| Compound | Symmetry | Theory | Result |
|---|---|---|---|
| IrPdB | No. 43 | r²SCAN | electric field gradient (EFG) Vzz at iridium nuclei 11.4 ×10²¹ V/m²; asymmetry parameter η of the Ir EFG tensor 0.66; Ir NQCC (absolute value) 226 MHz; maximum iridium nuclear quadrupole resonance (NQR) frequency 121 MHz |
| Sr2ZrIrO6 | P21/c | r²SCAN | electric field gradient (EFG) Vzz at iridium nuclei -1.77 ×10²¹ V/m²; asymmetry parameter η of the Ir EFG tensor 0.93; Ir NQCC (absolute value) 35.0 MHz; maximum iridium nuclear quadrupole resonance (NQR) frequency 19.8 MHz |
| V4AuC2As | No. 187 | r²SCAN | electric field gradient (EFG) Vzz at gold nuclei -21.3 ×10²¹ V/m²; asymmetry parameter η of the Au EFG tensor 0.00; Au NQCC (absolute value) 282 MHz; maximum gold nuclear quadrupole resonance (NQR) frequency 141 MHz; electric field gradient (EFG) Vzz at carbon nuclei 0.14 ×10²¹ V/m² |
| Sc4Ni3Au | No. 166 | r²SCAN | electric field gradient (EFG) Vzz at gold nuclei -3.27 ×10²¹ V/m²; asymmetry parameter η of the Au EFG tensor 0.00; Au NQCC (absolute value) 43.2 MHz; maximum gold nuclear quadrupole resonance (NQR) frequency 21.6 MHz |
| CoPdPt | C2/m | r²SCAN | electric field gradient (EFG) Vzz at platinum nuclei -4.84 ×10²¹ V/m²; asymmetry parameter η of the Pt EFG tensor 0.36 |
| Pd6AuAs | No. 12 | r²SCAN | electric field gradient (EFG) Vzz at gold nuclei -6.13 ×10²¹ V/m²; asymmetry parameter η of the Au EFG tensor 0.04; Au NQCC (absolute value) 81.1 MHz; maximum gold nuclear quadrupole resonance (NQR) frequency 40.6 MHz |
| NiCuAu | No. 63 | r²SCAN | electric field gradient (EFG) Vzz at gold nuclei 5.03 ×10²¹ V/m²; asymmetry parameter η of the Au EFG tensor 0.36; Au NQCC (absolute value) 66.6 MHz; maximum gold nuclear quadrupole resonance (NQR) frequency 34.0 MHz |
| Ti3Ir2Au | P4/mmm | r²SCAN | electric field gradient (EFG) Vzz at iridium nuclei 4.92 ×10²¹ V/m²; asymmetry parameter η of the Ir EFG tensor 0.00; Ir NQCC (absolute value) 97.2 MHz; maximum iridium nuclear quadrupole resonance (NQR) frequency 48.6 MHz; electric field gradient (EFG) Vzz at gold nuclei -3.63 ×10²¹ V/m²; asymmetry parameter η of the Au EFG tensor 0.00 |
| PdAuSn6 | No. 12 | r²SCAN | electric field gradient (EFG) Vzz at gold nuclei 5.65 ×10²¹ V/m²; asymmetry parameter η of the Au EFG tensor 0.16 |
| W2OsB2 | No. 58 | r²SCAN | electric field gradient (EFG) Vzz at osmium nuclei 18.2 ×10²¹ V/m²; asymmetry parameter η of the Os EFG tensor 0.58; Os NQCC (absolute value) 379 MHz; maximum osmium nuclear quadrupole resonance (NQR) frequency 200 MHz |
| Am2Pd3AuSi4 | No. 115 | r²SCAN | electric field gradient (EFG) Vzz at gold nuclei -3.08 ×10²¹ V/m²; asymmetry parameter η of the Au EFG tensor 0.00; Au NQCC (absolute value) 40.8 MHz; maximum gold nuclear quadrupole resonance (NQR) frequency 20.4 MHz |
| C6H5HgN5S2 | C2/c | r2SCAN+rVV10 | electric field gradient (EFG) Vzz at mercury nuclei -35.2 ×10²¹ V/m²; asymmetry parameter η of the Hg EFG tensor 0.81; Hg NQCC (absolute value) 329 MHz; maximum mercury nuclear quadrupole resonance (NQR) frequency 181 MHz |
| KHg2Np3Cl12 | C2/m | r2SCAN+U | electric field gradient (EFG) Vzz at mercury nuclei -4.73 ×10²¹ V/m²; asymmetry parameter η of the Hg EFG tensor 0.05 |
| Cu3Au2Ga2 | No. 12 | r²SCAN | electric field gradient (EFG) Vzz at gold nuclei 10.0 ×10²¹ V/m²; asymmetry parameter η of the Au EFG tensor 0.69; Au NQCC (absolute value) 133 MHz; maximum gold nuclear quadrupole resonance (NQR) frequency 71.4 MHz |
| Pt3CuB | No. 12 | r²SCAN | electric field gradient (EFG) Vzz at boron nuclei -0.35 ×10²¹ V/m² |
| ThAu2Ge2 | No. 139 | r²SCAN | electric field gradient (EFG) Vzz at thorium nuclei -1.66 ×10²¹ V/m²; Th NQCC (absolute value) 124 MHz; maximum thorium nuclear quadrupole resonance (NQR) frequency 37.3 MHz; electric field gradient (EFG) Vzz at gold nuclei -12.9 ×10²¹ V/m²; asymmetry parameter η of the Au EFG tensor 0.00 |